DFT results

Co2Pd6Cu (P-6m2) by r2SCAN+SOC → magnetocrystalline anisotropy constant 1.94 MJ/m³, magnetocrystalline anisotropy energy 0.77 meV per magnetic atom
Ag2GeTeS2 (Imm2) by r2SCAN+rVV10 → first-order pressure coefficient of the electronic gap 28.6 meV/GPa, computed derivative of the band gap with respect to ln V -1.62 eV, computed direct-gap volume deformation potential aV -1.62 eV, hydrostatic bulk modulus 56.7 GPa
C14H15N5O (P-1) by r2SCAN+rVV10 → me* (7° from [1−11]) 6.8 m_e, effective mass of electrons at an angle of 26° to the normal of the (100) plane 46 m_e
CuCrAsO6 (P42nm) by r2SCAN+U → mean combined spin moment of each Cu atom and the polarization it induces 2 μ_B, mean combined spin moment of each Cr atom and the polarization it induces 2 μ_B
Cs3Sb2I9 (P-3m1) by r2SCAN+SOC → valence-band spin splitting Δv 0.00 meV, k-linear spin-splitting coefficient of the valence band 0.00 eV Å, spin splitting of the conduction band 0.00 meV, linear spin-splitting coefficient of the conduction band 0.00 eV Å
SnSiP (Cmcm) by r2SCAN+rVV10 → unscreened intraband plasma energy 4.47 eV, smallest principal value of unscreened ħω_p 1.38 eV, lowest-energy plasmon 16.09 eV, solar-weighted absorptance of an optically thick sample 45 %, T_lum (film thickness 10 nm) 24 %, hyperbolic window width 1.53 eV
SrMn2Ge2 (I4/mmm) by DFT-r2SCAN → elastic stiffness C11 142 GPa, elastic stiffness C12 9.9 GPa, elastic stiffness C13 35.0 GPa, elastic stiffness C33 124 GPa, elastic stiffness C44 54.2 GPa, elastic stiffness C66 39.5 GPa
Pd6Cu5Se (Immm) by DFT-r2SCAN → volume-specific absorption cross-section σ_abs/V of a small sphere in H₂O (400–700 nm) 18 μm²/μm³, volume-specific absorption cross-section σ_abs/V of a small sphere in H₂O (700–1350 nm) 4.1 μm²/μm³